- ordered Mg0.25Cd0.75Te [#121], indium dopant on a cadmium site (InCd) (site 1 of 2), 1 out of 12: r2SCAN (remark: doubtful) total spin magnetic moment of the cell 0.500 μ_B, maximum local spin moment 0.130 μ_B
- cubic palladium diselenide, lead dopant on a palladium site (PbPd), 12.5% Pb substitution: r2SCAN lattice parameter a 6.358 angstrom, average distance from the dopant site to its 6 nearest neighbors 2.980 angstrom, change in average atomic volume 5.953 %
- GdOCl [P4/nmm], S substituting for Cl, 1 in 8: PBEsol lattice parameter a 3.892 angstrom, c lattice constant 6.702 angstrom, average distance from the dopant site to its 18 nearest neighbors 3.301 angstrom, change in average atomic volume 0.418 %
- Mg14ZrAl [#38], gold dopant on a magnesium site (AuMg) (site 5 of 7), 1 out of 28: SevenNet-l3i5 (machine-learned potential) substitution energy E_sub -1.05 eV
- NbMoS3Se [#1]: r2SCAN density of states N(E) averaged over approximately E_F ± 0.4 eV 0.527 states/eV per atom
- Ti2NbRh3 [P4/mmm], (110) surface, 8.2 Å film: r2SCAN surface energy γ 2.11 J/m2
- LiLaNiSn [F-43m]: PBEsol+DMFT largest paramagnetic-state d-shell local moment at long times 0.031 μ_B, max. d-shell μ_inst 0.999 μ_B
- URuB4 [Cmmm]: r²SCAN+rVV10 average volume per atom 10.0 Å³ per atom
- Ca3Mg4Y2 [#164]: LDA density of states N(E) averaged over approximately E_F ± 0.2 eV 1.047 states/eV per atom
- FeCo7 [P-6m2], Al substituting for Co (site 3 of 4), 14.3% Al: PBEsol density of states N(E) averaged over approximately E_F ± 0.4 eV 1.185 states/eV per atom, spin polarisation in the vicinity of the Fermi level -30.22 %, total spin magnetic moment of the cell 10.68 μ_B, maximum local spin moment 2.314 μ_B
- Rb2Se5 [#12], (010) surface, 8.5 Å thick layer: PBEsol surface energy γ 0.23 J/m2
- Ba2LaRh [#129], (101) surface, 8.0 Å thick layer: HSE06 calculated band gap 0.00 eV